Simulation summary

With RPBE, we obtain for Pd_6 cluster on the clean TiC(100) surface (lowest form found, unreacted with the surface) (remark: the same calculation in r2SCAN+rVV10 missed its lab check; this method wrongly makes the bulk metal magnetic) an excess energy per atom relative to the bulk metal of 0.22 eV.
With binary-encounter-Bethe (BEB) theory on G0W0 levels//ωB97X-D3(BJ), we obtain for gaseous SiH2(SH) (name: dihydrido(sulfanyl)silicon) (remark: not checked against measurements) a total electron-impact ionization cross section at 70 eV of 8.72 Å², a total electron-impact ionization cross section at 100 eV of 8.02 Å², a total electron-impact ionization cross section at 200 eV of 5.86 Å², a total electron-impact ionization cross section at 500 eV of 3.22 Å² and a total electron-impact ionization cross section at 1000 eV of 1.90 Å².
Calculations on direct dissociation of CF* to adsorbed C and adsorbed F over Pt(111) with harmonic transition-state theory on rev-vdW-DF2 (remark: this method missed its lab check on barriers) yield a log10(kf/s⁻¹) at 200 °C of -5.8, a log10(kf/s⁻¹) at 300 °C of -2.5, a log10(kf/s⁻¹) at 400 °C of -0.1 and a 300 °C reverse rate constant per site at unit coverages, log10(k/s⁻¹) of 6.6.
Calculations on an Al adatom on Cu(110) with transition-state theory on RPBE with r²SCAN+rVV10's prefactor (remark: the same calculation in r2SCAN+rVV10 missed its lab check on barriers) yield a jump rate per path along the easiest diffusion direction at 25 °C of 8.6e+08 s⁻¹, a jump rate per path along the easiest diffusion direction at 100 °C of 4.6e+09 s⁻¹, a jump rate per path along the easiest diffusion direction at 250 °C of 3.1e+10 s⁻¹ and a jump rate per path along the easiest diffusion direction at 400 °C of 8.9e+10 s⁻¹.
Calculations on Ti(NMe2)4 adsorbed on bare Si0.5Ge0.5(100), with buckled dimers (p(2×2)) (coverage 0.82 per nm², intact) with r²SCAN+rVV10 (remark: this method missed its lab check; partly dissociated, with a bond stretched by over 18%; one random arrangement of the alloy) yield an adsorption energy E_ads (negative = exothermic) of -3.37 eV.
With rev-vdW-DF2, we obtain for the conversion of 5 Ti(C₆H₆)₂ and 3 Si₂H₆ gas molecules into one formula unit of solid Ti₅Si₃ plus 10 C₆H₆, 3 H₂ and 3 SiH₄ in the gas phase (remark: this method missed its lab check, putting depositions too far uphill) a reaction energy (electronic) of -6.57 eV, a reaction free energy at 200 °C with each gas at 1 bar of -11.20 eV, a reaction free energy at 300 °C with each gas at 1 bar of -12.15 eV and a reaction free energy at 400 °C with each gas at 1 bar of -13.08 eV.
Calculations on the reaction HI(g) → I(surface) + 1/2 H2(g) on initially bare Si(111), with adatoms and rest atoms (2×2), after adsorbing 1.3 I per nm² (1.53 nm² cell) with rev-vdW-DF2//r²SCAN+rVV10 (remark: r2SCAN+rVV10 missed its lab check on metals; a rebuilt layer, which a real surface needn't reach) yield a mean energy of reaction for building up this coverage from zero of -1.92 eV.
Calculations on the band of the torsion of OH bonded to Si (mixed with the Si-O stretch of OH bonded to Hf and Si; one mode per cell) at the reacting site after the step O-Hf(OMe)3* → O-HfH(OMe)2* + H2C=O (earlier: Hf(OMe)4 monomer binds at O-H and loses OMe as MeOH) on α-cristobalite SiO2(101) with 4.9 single silanols per nm² (1.6 nm² cell) with PBEsol (remark: such values missed their lab check in r2SCAN+rVV10; another conformer than in r2SCAN+rVV10; the product may have lower forms) yield a harm. freq. of 860 cm-1.
Calculations on a ferroelectric o-phase (Pca21) Hf₀.₅Zr₀.₅O₂ (001) layer between two grounded O-terminated RuO₂ (100) contacts (8 cation planes thick, ordered alloy, rutile RuO2 strained to fit the film, abrupt single-domain model, polarization counted from cubic fluorite, with 1/2 H added for each outermost cation at its top interface, polarized toward the top interface) with r²SCAN+rVV10 (remark: not checked against measurements; an electrode reconstructed) yield a mid-film out-of-plane polarization as a fraction of the bulk value of 71 %.
With r2SCAN, we obtain for a Zn atom (neighbours O at 1.88, 2.12 and 2.12 Å; H at 1.57 Å; nearest metal In at 2.83 Å; 1.57 Å from the defect) at an O vacancy holding one H (charge 0; as H on metal; the missing O was bonded to 3 In and 1 Zn; nearest metals In at 1.9 Å, In at 2.4 Å, Zn at 2.5 Å, In at 2.6 Å and Zn at 3.6 Å) in amorphous mixed oxide of indium, gallium and zinc in the atomic proportions 4:2:3 (remark: a learned potential made the glass; it may ionize in a larger cell; this form is never the stable one in HSE06) a local s spin magnetization inside the PAW sphere of 0.012 electrons, a p spin population ρp inside the atom's PAW sphere of 0.008 electrons and a d contribution to the atomic spin moment inside the PAW sphere of 0.007 electrons.
Calculations on the reaction Mg-O + H2 → Mg-H + H-O of one molecule with one Mg-O bond in a-MgSiO₃ (at the bond with the lowest transition state found) with rev-vdW-DF2 on r²SCAN+rVV10 geometries (remark: barely checked against measurements; a learned potential made the glass; probably about 0.2 eV too low, to judge by coupled cluster on molecules; the search is unsure in glasses with a metal; a higher saddle may lie on the way) yield an activation barrier ΔE‡ referenced to the molecule's most stable precursor state at the bond of 0.83 eV.
With harmonic transition-state theory on RPBE//rev-vdW-DF2, we obtain for bond scission in IrCl(CO)₃* to give IrCl(CO)₂* and CO* on Ir(111) with a pre-existing NH adlayer of density 5.8 nm⁻² (1.03 nm² cell) (remark: a bond is so stretched that an adsorbate may be little more than its pieces; the layer rearranges into a higher form than its reference, and a lower one may exist; may be too fast, as any rise to the separated fragments isn't counted) a log10(kf/s⁻¹) at 200 °C of 6.3, a log10(kf/s⁻¹) at 300 °C of 7.3 and a log10(kf/s⁻¹) at 400 °C of 8.0.
With LDA, we obtain for rock-salt SrO with 2 Be for Sr in 16 formula units (one quasi-random cell, stress-free, space group P-1, pseudocubic axes a ≤ b ≤ c) (remark: not checked against measurements) a lattice parameter a of 5.014 Å, a unit-cell edge length b of 5.020 Å, a length of lattice vector c of 5.034 Å, a formula-unit volume of 31.62 Å3 and a maximum lattice angle deviation from 90° of 2.8 degrees.
Calculations on Al on Ti's site in anatase TiO2 (I41/amd) (net spin 1 μB at charge 0 and 0 μB at charge -1) with r2SCAN (remark: the same atoms are lower as another defect; such energies were too low in their lab check) yield a vertical photoluminescence energy for electron capture at charge 0 of 1.24 eV.
With transition-state theory on r²SCAN+rVV10, we obtain for Ag/1T-SnS₂ monolayer (single adatom) (remark: this method missed its lab check on barriers; may depend on the cell and k-mesh) a jump rate per path along the easiest diffusion direction at 25 °C of 2.2e+07 s⁻¹, a jump rate per path along the easiest diffusion direction at 100 °C of 2.2e+08 s⁻¹, a jump rate per path along the easiest diffusion direction at 250 °C of 3e+09 s⁻¹ and a jump rate per path along the easiest diffusion direction at 400 °C of 1.3e+10 s⁻¹.
Calculations on an O atom (of a hydroxyl; neighbours Zn at 2.01 Å (which has 4 O), Ga at 2.15 Å (5 O), In at 2.30 Å (5 O); H at 0.993 Å; 0.99 Å from the defect) at interstitial H (charge +1; as a hydroxyl; nearest metals Zn at 2.5 Å, Ga at 2.6 Å, Zn at 2.6 Å, In at 2.6 Å and In at 2.8 Å) in InGaZnO₄ in a low-density amorphous state at 4.75 g/cm³ with r²SCAN with half a core hole (remark: such values missed their lab check; a learned potential made the glass) yield a defect-induced shift of the same atom's O K-edge onset of 2.00 eV and a ΔE_centroid (O K-edge XAS, relative to the same atom without the defect) of 1.17 eV.
With LAK on r²SCAN geometries, we obtain for an O atom (bonded to 4 Zn; 3.58 Å from the defect) at an O vacancy (charge 0; the missing O was bonded to 5 Zn; nearest metals Zn at 1.9 Å, Zn at 2.0 Å, Zn at 2.1 Å, Zn at 2.4 Å and Zn at 2.6 Å) in amorphous gallium zinc oxide with an atomic Ga:Zn ratio of 1:5 (remark: such values missed their lab check; a learned potential made the glass) a ¹⁷O quadrupolar coupling constant C_Q of -2.56 MHz.
With PBEsol on rescaled r²SCAN geometries, we obtain for a free-standing 3.95 nm thick (111) film of Rh (Fm-3m) (18 atomic layers, 300 K, current along [1-21]) (remark: not checked against measurements; functionals differ widely on its moments) a ballistic conductance per unit width of 91.6 G₀/nm, a conductance per unit cross-section in the ballistic limit of 1.81 ×10¹⁵ S/m², a (G_bal/A)/(G_bal/A)_bulk of 0.779 and a ratio of electrical conductivity to that of the bulk for a common constant relaxation time of 0.667.
With r2SCAN, we obtain for Nb_{W}-O_{Se} in 2H-WSe₂ (2H polytype, at the measured lattice, charge -1, Cs symmetry, local vibrational mode: the 5th highest of 5, mostly of atoms other than the defect's O, in a phonon gap) a fraction of the mode's kinetic energy on a nearby Se atom (largest contribution among 3 such atoms) of 0.14, a fraction of the mode's kinetic energy on a Nb atom 2.11 Å from the defect's O atom of 0.14, a fraction of the mode's kinetic energy on a W atom 2.06 Å from the defect's O atom (larger fraction of 2 such atoms) of 0.14, a lower of the kinetic energy distribution (KED) fractions for the 2 tungsten atoms 2.06 Å from the defect's oxygen of 0.13, a modal KE fraction (nearby Se, 2nd highest value of 3) of 0.09 and a mode kinetic energy fraction on the 3rd-largest contributor of 3 nearby Se atoms of 0.09.
Calculations on Mg_{Al}-Y_{Al} in alpha-Al₂O₃ (charge +1, spin 1, about C1 symmetry, nucleus: Al with 6 O at 1.80 to 2.13 Å, 2.13 Å from the atom with the most spin) with PBEsol on HSE06 geometries (remark: the isotropic part lacks core polarization) yield an isotropic hyperfine parameter a for ²⁷Al of -10.4 MHz and an axial part b of the aluminum-27 hyperfine interaction (A∥ = A_iso + 2b) of -0.19 MHz.
Calculations on F_{O}-Sr_{Hf} in orthorhombic HfO₂ (hafnium oxide) (Pca2₁) (in its lowest form at each charge) with r2SCAN (remark: not checked against measurements) yield a lowest eigenvalue of the elastic dipole tensor in charge state -1, with the Fermi level at the VBM (positive for lattice expansion) of 14.6 eV, a second-largest principal value of the elastic dipole tensor Pij at q = -1 with the Fermi level at the valence band edge (positive sign for expansion) of 17.0 eV and a most positive principal value of the elastic dipole tensor for charge state -1, Fermi level pinned at the VBM (positive for an expansive defect) of 24.3 eV.
Calculations on the reaction Ru(chd)* → Ru(cyclo[CH2CHCHCHCHCH])* + H* on Al/Ru-terminated RuAl(110) (chd: 1,3-cyclohexadiene) with r²SCAN+rVV10//rev-vdW-DF2 (remark: the same calculation in rev-vdW-DF2 missed its lab check; the barrier may be too low, as DFT didn't follow the whole path; the slab's lower magnetic state isn't used) yield an Ea from the adsorbed reactant of 0.40 eV.
With PBEsol, we obtain for layered hexagonal (held flat) AlN with Li on 12.5% of the cation sites and Si on 25% of the cation sites (stress-free, one quasi-random Al30Si12Li6N48 cell) (remark: the same calculation in HSE06 missed its lab check) a calculated VBM–CBM gap (counting any defect levels) of 2.3 eV.
Calculations on an interstitial O2 molecule in amorphous Ga-Zn oxide (Ga:Zn = 1:2) with r2SCAN (remark: a learned potential made the glass; not checked against measurements, and a related check on crystals missed) yield a site-to-site standard deviation of the 0/-2 thermodynamic transition level (sites beside voids) of 0.10 eV, a site-to-site standard deviation of the 0/-1 thermodynamic transition level (sites beside voids) of 0.19 eV and a site-to-site standard deviation of the -1/-2 thermodynamic transition level (sites beside voids) of 0.10 eV.
Calculations on gaseous Cr(CO)4(PH3)⁻ (anion of: tetracarbonyl(phosphine)chromium) with ωB97M-V//ωB97X-D3(BJ) yield a spin multiplicity of the ground state of 2.
With HSE06, we obtain for Ga on Zr's site next to Si on Zr's site in monoclinic ZrO2 (P21/c) (charge 0, spin 1/2, about C1 symmetry, nucleus: O with 1 Si at 1.64 Å, 1 Ga at 2.04 Å and 1 Zr at 2.19 Å, 4.25 Å from the atom with the most spin) (remark: a lower, rearranged state exists) a p contribution to the site's PAW-sphere spin magnetisation of 0.018 electrons.
Calculations on a Si dangling bond (backed by three Si, a centre of the Pb family) with N in place of the Si near the interface of SiO2 on Si0.75Ge0.25(110) strained to Si (1.0 Å into the Si0.75Ge0.25 from interface 1) with HISS (remark: one site in one model; shallow levels aren't counted) yield a stable charge state across the Si₀.₇₅Ge₀.₂₅ band gap of 0.00 e.
Calculations on the reaction HfCpNCl* → HfNCl* + (Cp)* on Hf/N-terminated HfN(100) with harmonic transition-state theory on RPBE//rev-vdW-DF2 (remark: the saddle has no imaginary mode on a rigid slab; close to its periodic image, so may depend on the cell's size; the barrier may be too low, as DFT didn't follow the whole path; DFT didn't follow the whole path) yield a log10(kf/s⁻¹) at 200 °C of -4.2, a log10(kf/s⁻¹) at 300 °C of -1.2, a log10(kf/s⁻¹) at 400 °C of 0.9 and a 300 °C reverse rate constant per site at unit coverages, log10(k/s⁻¹) of 3.6.
With LC-ωPBE-D3(BJ)/SMD//B3LYP-D4, we obtain for the aqueous Si(OH)₃-Ge(GeH₃)₃ + OH⁻ reaction (Si–Ge cleavage, SiGe cluster model) (3 further explicit waters, etchant at 1 mol/L, associative path) (remark: this method missed its lab check; the change with temperature is unreliable; ωB97M-V's barriers for Ge and SiGe are far above those from measured etch rates) a common logarithm of the transition-state theory (TST) rate per bond per second in 1 molar etchant at 80 °C of 4.8.
Calculations on the reaction CH3CH(CH3)OH* → CH3CH(CH2)OH* + H* on Mo(110) precovered with 1.1 PhMe per nm² (1.75 nm² cell) with harmonic transition-state theory on r²SCAN+rVV10//rev-vdW-DF2 (remark: the same calculation in rev-vdW-DF2 missed its lab check on clean surfaces' barriers; any barrier to entering the layer is left out; may be too fast, as any rise to the separated fragments isn't counted) yield a log10 of the reactive sticking probability at 300 °C, assuming no blocking by the layer of -1.4.
Calculations on N on C's site in C (Fd-3m) (net spin 1 μB at charge 0 and 0 μB at charge -1) with r2SCAN (remark: such barriers missed their lab check, and real ones can be far lower) yield a classical thermal barrier for electron capture from the 1D configuration-coordinate model, starting charge state 0 of 0.00 eV and a Marcus barrier for conduction-band electron capture by the 0 charge state of 0.00 eV.
Calculations on an interfacial N dangling bond backed by two Ga and one Al, with F added, in Si₃N₄ on the polar faces of Al₀.₂₅Ga₀.₇₅N (1.1 Å into the Al0.25Ga0.75N from interface 2, the N face, (000-1), of Al0.25Ga0.75N against Si3N4) with HISS (remark: one site in one model; a metastable level in HSE06; a lower structure may be missing; a nearby site is lower; a lower state of another sort isn't counted; involves a charge at which the stack's own anions bond to each other; the carrier is trapped on other atoms nearby; the same calculation in HSE06 missed its lab check) yield a thermodynamic charge transition level ε(+4/+3) referenced to the Al₀.₂₅Ga₀.₇₅N valence band maximum of 2.99 eV.